* orthorhombic S5 Se1 Zr3 in Pmn21, No. 31: r2SCAN+rVV10 incompressibility 44 GPa
* monoclinic Ag2 Si1 Te3 in Cc, No. 9: r2SCAN mean atomic volume 30.4 Å^3/atom
* Mg10N in R-3m, (10-11) surface: r2SCAN surface energy γ 0.78 J m⁻²
* tetragonal Ga1 N4 Ta1 Zn2 in I-4, No. 82: HSE06 calculated Eg 3.65 eV